Simulation summary

[PBEsol] low-cristobalite SiO2(101) (single-silanol coverage: 4.9 nm⁻²), band of the O-H stretch of hydrogen-bonded OH bonded to Si (the higher in wavenumber of 2 such; one mode per cell) at the reacting site after the step O-SiH3* + H2O → O-SiH2(OH)* + H2 (earlier: SiH3(NiPr2) binds at O-H and loses NiPr2 as HNiPr2), simulation cell of 1.6 nm² (remark: such values missed their lab check in r2SCAN+rVV10; the product may have lower forms): harmonic frequency ω = 3381 cm⁻¹
[rev-vdW-DF2] Si(100)-(2×1):H,NH2 (one of each per dimer, NH2 at the same end of every dimer in a row), band of the antisymmetric N-H stretch of NH2 bonded to Si (the higher in wavenumber of 2 such; one mode per cell) at the reacting site after the step N-H* + MoO2Cl2 → N-MoO2Cl* + HCl, simulation cell of 1.2 nm² (remark: the product may have lower forms): harmonic frequency ω = 3477 cm⁻¹
[HSE06 at r²SCAN's lattice] beta-Si3N4 [P63/m], Hf–Mg complex (Hf_Si–Mg_Si), charge -2, C1 but nearly Cs symmetry, local vibrational mode: the 3rd highest of 4, mostly of atoms other than the defect's Mg (remark: may lie within the host's longitudinal optical band): harmonic frequency ω = 1187 cm⁻¹
[r2SCAN] monoclinic HfO2 [P21/c], interstitial N, charge +3, C1 symmetry, local vibrational mode: the 3rd highest of 3 (remark: its lab check passed, but had no case like this): harmonic frequency ω = 882 cm⁻¹, harmonic wavenumber after ¹⁴N → ¹⁵N isotopic substitution at the defect N atom = 879 cm⁻¹